{"formula": "2H delafossite silver aluminium oxide", "case": "+2% uniaxial strain along [0001]", "xc": "PBEsol", "lowest Γ-point phonon frequency excluding acoustic modes (imaginary reported as negative) [cm⁻¹]": 56.99, "average ε_∞": 6.049, "orientationally averaged refractive index in the long-wavelength limit": 2.460, "birefringence n_∥ − n_⊥ relative to the optic axis": -0.099}
{"formula": "cubic TiV2Ru", "sg": "F-43m, #216", "xc": "SevenNet-0 (machine-learned potential)", "lowest Γ-point phonon frequency excluding acoustic modes (imaginary reported as negative) [cm⁻¹]": 59.36}
{"formula": "ZrSiO4", "sg": "F-43m", "xc": "v2-sregTM", "calculated lowest direct band-gap energy E_dir [eV]": 4.877}
{"formula": "LiAgTa2O6", "sg": "R3", "xc": "PBEsol", "average electron effective mass [m₀]": 0.93}